ordered MgS<sub>0.5</sub>Se<sub>0.5</sub> (#115), -0.8% uniaxial strain along [001]
functional: PBE+D3(BJ)
strain-induced change in total energy: 0.123 meV per atom
uniaxial stress (tension positive): -0.180 GPa